Calculated properties

Formula; System; Method; ΔV on adding one Cu atom [Å3]; Change in total cell magnetisation on addition of one copper atom [μ_B]
beta-gallium(III) selenide; interstitial Cu atom; r²SCAN; 18.7; 0.00